Calculated properties

r2SCAN+rVV10 predicts that MgMn2P2O8F2 (P1) has a computed largest spacing between adjacent energy levels near the Fermi level of 1.150 eV and a computed electronic gap between occupied and empty levels of 1.150 eV. HSE06 gives the (100) surface of SrMg2InSn (I4mm) (7.0 Å film) a vacuum work function of 3.5 eV. HSE06 predicts that the (100) surface of Sn3O4 (Pbam) (10.9 Å film) has an electron affinity of 4.0 eV. r2SCAN+SOC predicts that tin replacing aluminum in YPt2Al3 (P-3m1) (1 in every 27 substituted) has a density of electronic states g(E) within roughly 0.4 eV on either side of the Fermi level of 0.350 states/eV per atom. LDA+SOC gives the (001) surface of Hf2N (Pnnm) (4.8 Å film) a vacuum work function of 3.8 eV. PBEsol gives MgAlInSnO6 (R3) (remark: doubtful) a mh* (harmonic average over directions) of 1.702 m0. LDA gives potassium replacing strontium in SrRh2B2N (I4/mmm) (1 in every 5 substituted) a density of electronic states g(E) within roughly 0.4 eV on either side of the Fermi level of 0.355 states/eV per atom. rev-vdW-DF2 predicts that a neutral cobalt vacancy in SrLaCoH6 (F-43m) (36 atoms/cell) (remark: doubtful) has a total magnetic moment per cell of 0.409 μB. BEEF-vdW predicts that a neutral nitrogen vacancy (3-fold site) in SrGeN2 (P21/c) (32-atom host supercell, chemical potentials taken from the elemental phases) (remark: doubtful: it includes the strain energy of another functional's geometry) has an E_f of 1.9 eV. r²SCAN gives the (110) surface plane of Nb5Mn4Ru (P4/mmm) (6.5 Å thick film) (remark: doubtful) an E_surf of 2.2 J/m². mTASK gives barium replacing rubidium in Cs3RbBr4 (I4/mmm) (1 in every 5 substituted) (remark: doubtful: the run may have ended in a false, metastable or unconverged electronic or spin state) a computed largest spacing between adjacent energy levels near the Fermi level of 8.135 eV. HSE06 gives Ta2Nb3VN6 (P-6m2) a density of electronic states g(E) within roughly 0.4 eV on either side of the Fermi level of 0.170 states/eV per atom. MACE-MPA-0 (machine-learned potential) predicts that Y4NiRu3Ga (Cm) has a Voigt–Reuss–Hill shear modulus of 36.61 GPa, a polycrystalline Young's modulus (Hill) of 97.48 GPa, a highest Γ-point phonon frequency of the simulation cell of 201.5 1/cm, a mixing energy relative to Y4Ni4Ga and Y4Ru4Ga in the C2/m structure of -24.70 meV/atom, a ν (Hill average) of 0.331 and a longitudinal sound velocity vl (polycrystalline) of 4.560 km s⁻¹. PBEsol predicts that Ir2Co3NiAl2 (Pmmm) has a density of electronic states g(E) within roughly 0.4 eV on either side of the Fermi level of 1.148 states/eV per atom, a spin polarisation in the vicinity of the Fermi level of -34.99 % and a largest on-site spin moment of 1.453 μB. WC gives CsRb2Ag3As2 (R-3m) a cell volume per atom of 30 Å^3/atom. r²SCAN gives HfGa7 (Fm-3m) a cell length a of 8.218 Å.